AcAlOsO6 in P312 was studied in r2SCAN, where its m*_DOS (electrons) equals 2.8 m0, its effective density of states for electrons at T = 300 K equals 1.2e+20 cm⁻³, its energy distance to the next-lowest conduction band with the same spin orientation equals 0.02 eV, its mh* equals 15 m0, its effective hole mass for density of states calculations equals 17 m0 and its Nv at 300 K equals 1.7e+21 cm⁻³. Within r2SCAN, Ti3NbN4 in Pm-3m is found to have a real part of the dielectric function at 633 nm of -13 and an absorptive part ε2 of the complex permittivity for 633 nm light of 2.7.